First-principles data

According to HSE06, nitrogen incorporated on the oxygen sublattice adjacent to titanium incorporated on the hafnium sublattice in ferroelectric orthorhombic HfO$_{2}$ (charge 0, spin 1/2, on the O site with 3 Hf at a mean 2.10 Å, about C1 symmetry, nucleus: Hf with 6 O at 2.02 to 2.26 Å and 1 N at 2.26 Å, 2.26 Å from the atom with the most spin) (remark: hardly checked against measurements for such a metal; this charge is never the stable one; the electron may be partly the host's own; the isotropic part lacks core polarization) has an isotropic ¹⁷⁷Hf hyperfine coupling a of -14.8 MHz and an axial ¹⁷⁷Hf hyperfine coupling b (A∥ = a + 2b) of -0.50 MHz.
According to transition-state theory with Eckart tunneling on PW6B95-D3(BJ)//ωB97X-D3(BJ), the gas-phase ligand-exchange reaction MoO$_{2}$(CH$_{3}$)Br + Al(CH$_{3}$)$_{3}$ → MoO$_{2}$(CH$_{3}$)$_{2}$ + Al(CH$_{3}$)$_{2}$Br (remark: not checked against measurements; a lower saddle may exist; overstated, as the saddle lies below the reactants) has a log10 of the rate constant in cm³ molecule⁻¹ s⁻¹ (100 °C, high-pressure limit) of -10.1, a log10 of the rate constant in cm³ molecule⁻¹ s⁻¹ (200 °C, high-pressure limit) of -11.3, a log10 of the rate constant in cm³ molecule⁻¹ s⁻¹ (300 °C, high-pressure limit) of -12.1 and a log10 of the rate constant in cm³ molecule⁻¹ s⁻¹ (400 °C, high-pressure limit) of -12.7.
According to r²SCAN molecular dynamics, the recoil ejection of GeCl from the surface of Si$_{0.5}$Ge$_{0.5}$(100)-(2×1) with one H per dimer atom and 6.5 Cl per nm² substituted for H (kick along the outward normal to the group GeCl as a whole, which has 3 Ge-Si bonds to the surface and whose Ge lies 2.09 Å below the highest atom, 1.22 nm² cell at 0 K, one trajectory after a recoil of 7.902 eV) has a magnetic moment within the GeCl's atomic spheres (at 14.89 fs) of 0.00 μB, a magnetic moment within the GeCl's atomic spheres (at 30.22 fs) of 0.00 μB, a magnetic moment within the GeCl's atomic spheres (at 47.61 fs) of 0.00 μB, a magnetic moment within the GeCl's atomic spheres (at 72.01 fs) of 0.00 μB, a magnetic moment within the GeCl's atomic spheres (at 95.86 fs) of 0.03 μB and a magnetic moment within the GeCl's atomic spheres (at 127.66 fs) of 0.00 μB.
At the r²SCAN level, a regular Ge-Ge bond near the GeO$_{2}$/Ge(001) interface (model 2) (0.0 Å into the Ge from interface 1, total charge 0, reaction: Ge-Ge + H2O → Ge-OH + H-Ge) (remark: one path at one site in one model; the bonds that change differ from those named; only H's modes are counted, with one too many at the saddle; not checked against measurements) shows a zero-point correction to the forward barrier (with hydrogen) of -0.143 eV, a zero-point correction to the forward barrier (with deuterium) of -0.101 eV, a zero-point correction to the reverse barrier (with hydrogen) of -0.036 eV, a zero-point correction to the reverse barrier (with deuterium) of -0.025 eV, a zero-point correction to the reaction energy (with hydrogen) of -0.107 eV and a zero-point correction to the reaction energy (with deuterium) of -0.076 eV.
At the harmonic transition-state theory on rev-vdW-DF2 level, the reaction Ti(N(CH3)2)2(NH)Cl2* + H* → Ti(N(CH3)2)2(NH)Cl* + HCl* on N/Ti-terminated TiN(100) (remark: this method missed its lab check on barriers; the path's real top is probably higher; only an estimate, as no saddle converged; a reactant or product has no intact minimum) shows a log10 of the forward rate constant in s⁻¹ (200 °C, per site at unit coverages) of -8.5, a log10 of the forward rate constant in s⁻¹ (300 °C, per site at unit coverages) of -4.6 and a log10 of the forward rate constant in s⁻¹ (400 °C, per site at unit coverages) of -1.8.
According to PBEsol + transition-state theory with r²SCAN vibrations, a surface Si vacancy on C11b WSi$_{2}$(103) with Si/W termination (ideal cut) (remark: the same calculation in r2SCAN missed its lab check on pure metals' adatoms; this ideal face wouldn't be stable in equilibrium; may not be converged with the cell's size) has a log10 of the surface mass-transport diffusivity δD in cm³/s at 100 °C (along [010], stoichiometric crystal) of -42.5, a log10 of the surface mass-transport diffusivity δD in cm³/s at 300 °C (along [010], stoichiometric crystal) of -31.4 and a log10 of the surface mass-transport diffusivity δD in cm³/s at 400 °C (along [010], stoichiometric crystal) of -28.3.
At the r²SCAN+rVV10 level, a W atom (in F5W; bonded to 5 F, and to N of the surface) of the adsorbed product of the step WF6 → WF5* + F* on bare GaN(10-10) (coverage 1.01 per nm²) (remark: the product may have lower forms) shows a shortest bond length W-F of 1.82 Å, a longest bond length W-F of 2.00 Å, a bond length W-N (to the surface) of 1.91 Å and a height above the adsorbate-free surface's top heavy atom of 2.1 Å.
At the r²SCAN molecular dynamics level, the recoil ejection of H from the surface of initially clean Ge(100)-p(2×2) (asymmetric dimers) with 0.8 HF/nm² added (kick along the outward normal to the H atom, which has 1 H-Ge bond to the surface and lies 0.14 Å below the highest atom, 1.28 nm² cell at 0 K, one trajectory after a recoil of 3.259 eV) shows a force pulling the H back (at 2.29 fs) of 2.67 eV/Å, a force pulling the H back (at 5.35 fs) of 2.12 eV/Å, a force pulling the H back (at 9.99 fs) of 0.66 eV/Å and a force pulling the H back (at 16.61 fs) of 0.26 eV/Å.